Crystal; Space group; Case; Functional; Remark; Result
fluorinated wurtzite ZnO(10-10) with 11.9 F per nm²; -; Cl atom (bonded to Hf, and to Zn of the surface) of intact adsorbed HfCl4, coverage 0.75 per nm²; r2SCAN ΔSCF on r2SCAN+rVV10 geometries; "not checked against measurements; the surface is metastable, as it has a lower form; at best metastable, as a reacted form is lower; a bond of the surface opens"; "Cl 2p3/2 binding energy shift relative to Cl bonded to Hf in gas-phase HfCl4 -0.29 eV; initial-state contribution to the chlorine 2p3/2 chemical shift from chlorine bonded to hafnium in HfCl4 vapour 0.97 eV; final-state contribution to the Cl 2p3/2 core-level shift relative to Cl bonded to Hf in gas-phase HfCl4 -1.26 eV"
B4 AlN with 4.17% P occupancy of the anion site; -; stress-free, Al48P2N46 cell, uniform polarization reversal through the layered hexagonal structure; HSE06 on r2SCAN+rVV10 geometries; -; computed band gap Eg (at the transition state) 4.1 eV
4H-SiC; P6_3mc; complex formed by S incorporated on the C sublattice and a C interstitial (S_C–C_i), on the hexagonal site of C, net spin 0 μB at charge 0 and 1 μB at charge -1; r2SCAN + one-dimensional multiphonon theory with HSE06 coupling; "it has rearranged away from the named sites; such values missed their lab check badly, and real capture can be far faster"; direct non-radiative multiphonon capture cross-section for electrons at room temperature, defect initially in charge state 0 2.9e-15 cm²
reaction Al(CH3CH(CH2)CH3)(Me-amd)* → Al(CH3CH(CH2)CH3)* + Me-amd* on Al-terminated NiAl(100); -; Me-amd: N,N'-dimethylacetamidinate; RPBE//rev-vdW-DF2; this method puts whole depositions too far uphill; ΔE of reaction with adsorbates at infinite separation -0.51 eV
IrCp(CO)2 adsorbed on Ir(100); -; -; detailed balance with unit sticking on r2SCAN+rVV10//rev-vdW-DF2; "the same calculation in rev-vdW-DF2 missed its lab check on binding energies; an adsorbate's ring lies on the surface, and has nearly left its metal"; "common logarithm of the desorption rate coefficient k_des in s⁻¹ at 200 °C -37.2; common logarithm of the desorption rate coefficient k_des in s⁻¹ at 300 °C -27.4; common logarithm of the desorption rate coefficient k_des in s⁻¹ at 400 °C -20.5"
ferroelectric Pca2_1 Hf0.5Zr0.5O2(001) film sandwiched between Ti-terminated TiN(111) electrodes under short-circuit conditions; -; 8 cation planes thick, ordered alloy, rock-salt TiN strained to fit the film, abrupt single-domain model, polarization counted from cubic fluorite, with Nb in place of the metal of the electrode's first plane at its top interface, polarized away from the top interface; PBEsol on r2SCAN+rVV10 geometries; "not checked against measurements; the film became distorted at an interface"; normal component of the electric field within the film (negative if directed against the polarisation) -2.9 MV/cm
gaseous InCpCl2; -; name: dichloro(cyclopentadienyl)indium; binary-encounter-Bethe (BEB) theory on G0W0 levels//ωB97X-D3(BJ); not checked against measurements; "total electron-impact ionization cross section at 70 eV 22.6 Å²; total electron-impact ionization cross section at 100 eV 21.9 Å²; total electron-impact ionization cross section at 200 eV 17.3 Å²; total electron-impact ionization cross section at 500 eV 10.2 Å²; total electron-impact ionization cross section at 1000 eV 6.23 Å²"
a free-standing (210) film of 4 cation layers cut from brookite (Pbca) TiO2; -; indexed on a 9.2 × 5.4 × 5.1 Å cell, with 7 H2O taken up on each face per 73 Å² cell; r2SCAN+rVV10; not checked against measurements; "average bond length d_avg between surface OH and its 2 coordinating cations 1.98 Å; average Bader charge of surface OH bonded to 2 cations -0.60 e; average Bader charge q of non-cation-bound H2O at the surface 0.01 e; ⟨dM–H2O⟩ for 1-coordinate surface H2O 2.16 Å; average Bader charge per surface H2O with 1 cation neighbor 0.03 e"
wurtzite GaN; P63mc; La on Ga's site, charge +1, 1 unpaired electron, no free-carrier scattering, 1e20 defects/cm³, averaged over directions; PBEsol (partly with r2SCAN force constants) + T-matrix and Boltzmann transport; "the same calculation in r2SCAN missed its lab check on dopants that give free carriers; the defect's scattering is probably a little low; leaves out scattering by the defect's spin or reorientation; rough, as its electronic state depends on the k-points; sensitive to a small gap between the defect's levels"; "phononic thermal conductivity kph at 200 K 90.8 W/mK; phononic thermal conductivity kph at 400 K 60.5 W/mK; phononic thermal conductivity kph at 600 K 46.5 W/mK"
interstitial Rh impurity in hydrogenated silicon carbonitride dielectric (amorphous SiCN:H, [H] = 21 at.%); -; charge -1, Fermi level at mid-gap, mean over cells' lowest sites; r²SCAN; "not checked against measurements; the glass is a bond-switching model; the guest binds to a flaw of the glass in some cells"; "incorporation energy with respect to bulk Rh -1.01 eV; incorporation energy relative to an isolated Rh atom -6.42 eV"
hydroxylated α-Al2O3(0001), with 15.3 bridging OH per nm²; -; band of the symmetric Si-C stretch of CH3 bonded to Si (one mode per cell) at the reacting site before the step O-SiMe3* + TiCl4 → O-TiCl3* + SiMe3Cl (earlier: SiMe3(NMe2) binds at O-H and loses NMe2 as HNMe2), 1.4 nm² cell; rev-vdW-DF2; not checked against measurements; IR intensity per cell with the field normal to the surface 16 km/mol
reaction Al(N(CH3)2)* → Al* + N(CH3)2* on Al/Rh-terminated RhAl(110) precovered with 5.9 P per nm²; -; 1.01 nm² cell; r2SCAN+rVV10//rev-vdW-DF2; "the same calculation in rev-vdW-DF2 missed its lab check on clean surfaces' barriers; the barrier may be too high, as the path starts above the reactants' lowest state; the surface itself rearranges"; ΔEa,app (covered − clean), with gas-phase reference states -0.40 eV
interstitial H in amorphous In-Ga-Zn oxide (In:Ga:Zn = 2:2:1); -; 168-atom sample no. 6; DD-PBE0 + transition-state theory with r2SCAN prefactors; "a learned potential made the glass; the activation energy is too high, to judge by measurements; corrected for the glass's own relaxation"; "log10 of the defect diffusion coefficient in cm²/s for charge state +1 at 100 °C -16.6; log10 of the defect diffusion coefficient in cm²/s for charge state +1 at 200 °C -13.4; log10 of the defect diffusion coefficient in cm²/s for charge state +1 at 300 °C -11.4; log10 of the defect diffusion coefficient in cm²/s for charge state +1 at 400 °C -10.0"
clean Si0.5Ge0.5(100)-p(2×2) with buckled dimers; -; "C atom (bonded to 3 H and C; one of 2 alike) of intact adsorbed Ru(EtCp)2, coverage 0.82 per nm²"; r2SCAN ΔSCF on r2SCAN+rVV10 geometries; "its lab check passed, but had no case like this; one random arrangement of the alloy; partly dissociated, with a bond stretched by over 18%"; EB(C 1s) (adsorbate-free surface E_vac = 0, calibrated to one experimental line) 289.96 eV
amorphous mixed oxide of indium, gallium and zinc in the atomic proportions 1:4:1; -; "Ga atom (bonded to 4 O; 2.89 Å from the defect) at an O vacancy holding two H (charge 0; as two H on metals; the missing O was bonded to 1 In, 1 Ga and 1 Zn; nearest metals Ga at 1.7 Å, Zn at 2.1 Å, In at 2.3 Å, Ga at 3.3 Å and Ga at 3.7 Å)"; LAK on r2SCAN geometries; "such values missed their lab check; a learned potential made the glass"; ⁷¹Ga C_Q 17.1 MHz
Nb in place of one Mo atom 1.4 Å below the Mo(100) surface; -; -; r2SCAN+rVV10 on rescaled rev-vdW-DF2 geometries; the same calculation in rev-vdW-DF2 missed its lab check on pure metals; "ΔE_sub (Nb from Nb(s), Mo to Mo(s)) -0.23 eV; E_seg (vs. equivalent site 4.6 Å deep, negative when this site is preferred) -0.01 eV"
amorphous mixed oxide of indium, gallium and zinc in the atomic proportions 3:2:1; -; "In atom (bonded to 5 O; to 6 O without the defect; 3.85 Å from the defect) at interstitial H (charge +1; as a hydroxyl; nearest metals Ga at 2.3 Å, Zn at 2.5 Å, Ga at 2.7 Å, In at 2.7 Å and Ga at 3.0 Å)"; r²SCAN; "not checked against measurements; a learned potential made the glass; without the cell's charged background, about 0.2 eV higher per unit of positive charge; with the core hole its sign may differ"; "initial-state In 1s core-level binding energy shift relative to the In average in the defect-free film 0.02 eV; defect-induced initial-state shift in the In 1s binding energy of the same atom 0.12 eV"
loss of one H atom from adsorbed CH2C(CH)CH2 to the surface, forming CH2C(C)CH2* and H*, on Al-terminated Ni2Al3(10-11); -; -; RPBE//rev-vdW-DF2; not checked against measurements; ΔE of reaction with adsorbates at infinite separation 0.22 eV
nitrogen vacancy near the Si3N4/Si(111) interface; -; 2.4 Å into the amorphous Si3N4 from interface 1, at a site bonded to 3 Si; HSE06; "one site in one model; this method missed its lab check"; Fermi contact coupling of 29Si at the atom carrying the most spin, charge state 0 -690.7 MHz
In_As close to the HfO2–InAs(001) interface, InAs In-terminated; -; 5.0 Å into the InAs from interface 2, the lower cation-terminated (001) face of InAs against HfO2, at a site bonded to 4 In; HSE06; "one site in one model; this method missed its lab check"; Fermi contact coupling of 115In at the atom carrying the most spin, charge state +1 -156.2 MHz
amorphous AlOF; -; ligand transfer F* + GeCl4 → Cl* + GeFCl3, which hands Cl to a top Al atom (originally bonded to 4 F and 2 O), 1.39 nm² cell; r2SCAN+rVV10; "not checked against measurements; one site of one small amorphous model; the starting site has a lower form"; "E_ads before reaction (negative = bound) -0.54 eV; energy of reaction between the separated reactants and the separated products 0.41 eV; energy of the adsorbed product state with respect to the separated reactants -0.58 eV; energy of the desorbed gaseous product relative to its adsorbed state 0.99 eV"
wurtzite AlN with Fe on 8.33% of the cation sites; -; stress-free, one quasi-random Al44Fe4N48 cell; HSE06; the same calculation in r2SCAN+rVV10 missed its lab check; kt2 (electromechanical coupling) 6.5 %
Ni3Si; Pm-3m; Ca dissolved, rich limits set by the pure elements or spontaneous vacancies, ignoring other compounds; RPBE on r2SCAN geometries; "the same calculation in r2SCAN missed its lab check; this route is in doubt"; "Q (V_Ni mechanism, equilibrium, Ni-rich, from the most stable site) 3.47 eV; Si-rich equilibrium activation enthalpy of diffusion via V_Ni, with its most stable site as the zero of energy 1.43 eV"
additional bismuth atom in the amorphous Ta36Si14N50 matrix; -; relaxed from the largest voids, mean over sites; r²SCAN; "this method missed its lab check; a learned potential made the glass; some hops end in hardly any well; the glass settled further at some sites; an estimate, as the glass settled further at some sites; other atoms move most in some hops; single hops understate the barrier to diffusion"; solution energy at the transition state of the lowest-barrier hop (bulk Bi reference) 4.95 eV
TaN(100) (cubic, clean, distorted); -; "surface Ta atom (bonded to 5 N, and to F of the adsorbate; 0.5 Å below the adsorbate-free surface's top heavy atom; one of 4 alike) beside reacted SF4 (split into S (on Ta) and 4 × F (on Ta)), coverage 0.65 per nm²"; PBEsol ΔSCF on r2SCAN+rVV10 geometries; "its lab check passed, but had no case like this; the thin slab distorts; the surface is metastable, as it has a lower form; the slab is probably too thin, so it may be 0.4 eV off; its calibration, in a metal, may not carry over; other products may be lower"; BE(Ta 4f7/2) relative to the Fermi edge with single-line experimental calibration 24.19 eV
InAlP2; P-4m2; Rh on Al's site, with the pure elements as reservoirs; HSE06; "a hybrid suits this metal reservoir poorly; not checked against measurements"; "midgap formation energy 1.91 eV; preferred defect charge q with the electron chemical potential at mid-gap -1 e; formation energy in the +2 charge state with the Fermi level at the valence band maximum 1.51 eV; formation energy in the -1 charge state with the Fermi level at the valence band maximum 3.04 eV; formation energy in the -2 charge state with the Fermi level at the valence band maximum 4.94 eV"
dissociation of SiI2CH3* into SiICH3* and I* on the Si-terminated HfSi(210) surface (lattice parameters b < c < a); -; -; rev-vdW-DF2; this method missed its lab check; Ea from the adsorbed reactant 0.05 eV
protonolysis reaction Hf(CH3O)4(g) + HBr(g) → Hf(CH3O)3Br(g) + CH3OH(g); -; -; PW6B95-D3(BJ) on a saddle from the learned potential OrbMol-v2; "not checked against measurements; DFT didn't confirm this saddle"; electronic energy of the singlet transition state relative to the separated reactants -25.5 kJ/mol
HfO2; Pca21; N on O's site next to N on O's site, charge +1, spin 1/2, on the O site with 3 Hf at a mean 2.10 Å and the O site with 3 Hf at a mean 2.10 Å, about C1 symmetry, nucleus: O with 4 Hf at 2.10 to 2.31 Å, 2.52 Å from the atom with the most spin; r2SCAN on HSE06 geometries; the electron may be partly the host's own; "¹⁷O quadrupolar coupling constant CQ -1.52 MHz; Voronoi spin population of the atom 0.008 electrons"
InP; -; complex formed by N incorporated on the P sublattice and the H interstitial (N_P–H_i), charge +1, atom: N with 1 H at 1.03 Å and 3 In at 2.25 Å, part of the defect; PBEsol ΔSCF on r2SCAN geometries; "such values missed their lab check; one k-point can split like atoms by about 0.3 eV"; N 1s core-level binding energy shift relative to substitutional N on the P site in charge state 0 0.78 eV
Al2Pt; Fm-3m; Rh incorporated on the Al sublattice (Rh_Al), rich limits set by the pure elements or spontaneous vacancies, ignoring other compounds; optB86b-vdW on r2SCAN geometries; not checked against measurements; "solution energy of Rh under Pt-rich conditions, relative to bulk Rh 0.03 eV; solution energy of Rh under Al-rich conditions, relative to bulk Rh 1.35 eV"
CHOH/Ru(0001) (methylcyclopentadienyl precoverage 1.9 nm⁻²); -; 1.59 nm² cell; rev-vdW-DF2; "this method missed its lab check on clean surfaces; an adsorbed state may be short-lived"; E_form (ref. CH4(g), H2O(g), H2(g)) 1.21 eV